Compound & Case & Method & Remark & Eth (thermochemical, 0 K) [eV] \\
\hline
Cl⁻ production by DEA to gas-phase SiCl2(NH2) with SiCl(NH2) as the neutral fragment & - & B2GP-PLYP-D3(BJ)//ωB97X-D3(BJ) & not checked against measurements & -0.81 \\
gas-phase dissociative electron attachment e⁻ + IrMe → Ir⁻ + CH3 & - & PBE0-D3(BJ)//ωB97X-D3(BJ) & not checked against measurements & 1.35 \\
gas-phase dissociative ionization e⁻ + Hf(NMe2) → Hf + NMe2⁺ + 2 e⁻ & - & CCSD(T)//ωB97X-D3(BJ) & not checked against measurements; an atom's spin-orbit lowering may be too small; a ground state's spin is unsure; the ion is taken intact, though it has a lower isomer & 12.96 \\
EI fragmentation pathway ZnCl + e⁻ → Zn⁺ + Cl + 2e⁻ (gas phase) & - & B2GP-PLYP-D3(BJ)//ωB97X-D3(BJ) & not checked against measurements & 11.39 \\
the gas-phase ion-pair formation e⁻ + MeSH → SMe⁺ + H⁻ + e⁻ & parent molecule: methanethiol & r²SCAN-D4//ωB97X-D3(BJ) & not checked against measurements & 11.94 \\
Pd⁻ formation from gaseous Pd(OH) by electron attachment with loss of neutral OH & - & r²SCAN-D4//ωB97X-D3(BJ) & not checked against measurements & 1.83 \\
gas-phase dissociative electron attachment e⁻ + Ga(iPr) → Ga + iPr⁻ & - & PBE0-D3(BJ)//ωB97X-D3(BJ) & not checked against measurements & 2.54 \\
AlHCl⁻ formation by electron attachment to gas-phase AlH2Cl with loss of a neutral hydrogen atom & - & PBE0-D3(BJ)//ωB97X-D3(BJ) & not checked against measurements & 1.85 \\
polar dissociation of an isolated SnF2(NH2) molecule to SnF(NH2)⁺ and F⁻ by electron impact & - & ωB97M-V//ωB97X-D3(BJ) & not checked against measurements & 8.64 \\
gas-phase dissociative electron attachment e⁻ + GeH3Me → GeH3⁻ + CH3 & - & B2GP-PLYP-D3(BJ)//ωB97X-D3(BJ) & not checked against measurements & 1.76 \\
gas-phase ion-pair formation e⁻ + Mn(allyl)2 → Mn(allyl)⁺ + allyl⁻ + e⁻ & - & r²SCAN-D4//ωB97X-D3(BJ) & not checked against measurements; a ground state's spin is unsure & 8.70 \\
gas-phase dissociative ionization e⁻ + SiMe4 → SiMe3 + CH3⁺ + 2 e⁻ & - & ωB97M-V//ωB97X-D3(BJ) & not checked against measurements & 13.76 \\